Calculated properties

## gaseous SiBr3⁻, singlet, anion of: tribromosilyl radical
ωB97X-D3(BJ) results
Hirshfeld charge on the Si atom: -0.04 e
Hirshfeld charge on each Br atom: -0.32 e